MgAl₂O₄ spinel, Si-on-O substitution | HSE06 hybrid DFT (remark: this charge state isn't settled) | distance from the Si atom to its nearest neighbour, O (charge +5): 1.75 Å | displacement of the Si atom from the lattice site (charge +5): 2.17 Å | distance from the Si atom to its nearest neighbour, O (charge +4): 1.77 Å | displacement of the Si atom from the lattice site (charge +4): 1.34 Å | distance from the Si atom to its nearest neighbour, Al (charge +1): 2.45 Å | displacement of the Si atom from the lattice site (charge +1): 0.68 Å